DFT results

With r²SCAN+rVV10, we obtain for tin-site bismuth (next to 4 Ge) in ordered Sn₀.₄Ge₀.₆ (C2/c) (1 out of 12) a density of states within about 0.4 eV of the Fermi level of 0.166 states/eV per atom.
With DFT-r2SCAN, we obtain for the (100) surface of HfO2 (C2/m) (5.2 Å film) an ionization potential of 7.4 eV.
Calculations on Fe₃Co₂Pt₇Ni₂ (P4/mmm) with EAM (force field) yield a bulk modulus of 219 GPa.
With HISS+SOC, we obtain for the Ta₄ZnGaC₂(11-20) surface (P-6m2) (6.2 Å thick layer) (remark: doubtful: it includes the strain energy of another functional's geometry) a surface energy of 2.9 J/m².
With DFT-r2SCAN, we obtain for ruthenium-site lead in Ca₂Ru₂O₇ (I4₁/amd) (1 out of 8) a lattice constant a of 7.255 Å, a lattice constant c of 10.28 Å, a mean distance from the doped site to its 6 nearest neighbours of 2.159 Å and a change in volume per atom of 2.553 %.
With DFT-PBEsol, we obtain for UTcC₂ (Pnma) an energy of formation of -0.2 eV per atom.
With DFT-PBEsol, we obtain for iron-site cobalt (site 1 of 2) in FeNi₂ (P-62m) (1 out of 9) a density of states within about 0.4 eV of the Fermi level of 0.994 states/eV per atom, a spin polarisation near the Fermi level of -42.57 %, a net spin moment of the cell of 33.81 μB and a largest spin moment on one atom of 2.662 μB.
With HISS, we obtain for Cd₃S₂Te (P6₃mc) a theoretical band gap of 1.2 eV.